When LiSi3B (Pnma, no. 62) is calculated with DFT-r2SCAN, the atomic volume is 14.3 Å³/atom. When ZnCu5O8 (I-4m2, no. 119) is calculated with Boltzmann equation in the hybrid HSE06 (remark: without scattering by spins), the lattice thermal conductivity anisotropy ratio κ_max/κ_min at 300 K (BTE, HSE06) is 1.31, the lattice contribution to the thermal conductivity at 300 K, minimized over direction (Boltzmann equation, HSE06 hybrid functional) is 9.01 W/m-K and the directionally averaged HSE06 κL at 300 K is 10.9 W/m-K. We ran PBEsol, with the gap widened to HSE06's on Au3Rb4Cl (Im-3m, no. 229) (carriers: holes) and found that its ion-clamped dielectric constant (Eg increased to the HSE06 value) is 4.8 and its static relative permittivity εr with the bandgap opened to match HSE06 is 12.0. We ran r²SCAN+rVV10 on GaLiTe2 (P3m1, no. 156) and found that its total magnetic moment per atom is 0.00 μ_B/atom. When BiLa2NaSeS (P3m1, no. 156) is calculated with rev-vdW-DF2, the total magnetic moment per atom is 0.00 μ_B/atom. When the (210) facet of Ta4Ba3KO12 (Im-3m, no. 229) is calculated with DFT-r2SCAN, the surface energy per unit area is 1.49 J m⁻². We ran r²SCAN+rVV10 on GaCd2AsS2 (Pmn21, no. 31) and found that its incompressibility is 66 GPa. We ran DFT-PBEsol on Ni2Mg2H3 (Cmmm, no. 65) and found that its modulus of elasticity in shear is 55 GPa and its Young modulus is 143 GPa. We ran r²SCAN+rVV10 on Ba5Sb3 (P63/mcm, no. 193) and found that its atomic volume is 42.5 Å³/atom. When Ni3Zn2O8 (C2/m, no. 12) is calculated with r²SCAN+U, the ρ_calc is 5.73 g/cm³ and the formation energy with respect to competing phases is 81 meV per atom. When Mo2Zr2GeC3 (P63/mmc, no. 194) is calculated with DFT-r2SCAN, the Allen–Dynes logarithmic average frequency is 10.1 meV, the intrinsic London penetration depth calculated with r²SCAN is 123 nm, the intrinsic coherence length ξ0 from r²SCAN is 3 nm, the spread of SC gap Δ(k) over the FS, r2SCAN is 28 % and the r2SCAN product λ⟨ω²⟩ of EPC constant and mean square phonon frequency is 1243 meV². When Ga11CoSc3 (P4/mmm, no. 123) is calculated with DFT-r2SCAN, the formation energy is -0.48 eV atom⁻¹. We ran DFT-r2SCAN on CaSi2Se2 (P-3m1) and found that its calculated Kane energy at the minimum direct band gap is 0.99 eV. We ran r²SCAN+D4 on the (102) facet of ZrTe2S (P21/m, no. 11) and found that its vacuum work function is 4.59 eV. We ran DFT-r2SCAN on TiPd3O8 (Pm, no. 6) and found that its modulus of elasticity in shear is 42 GPa and its Young modulus is 109 GPa. We ran phonons alone in r²SCAN, at 300 K on Ti3ScN4 (Pm-3m, no. 221) (spin-orbit: if heavy) and found that its resistivity due to electron-phonon scattering at 300 K is 18.78 μΩ cm and its electron MFP at 300 K (r²SCAN, incl. SOC correction if any) is 4.2 nm.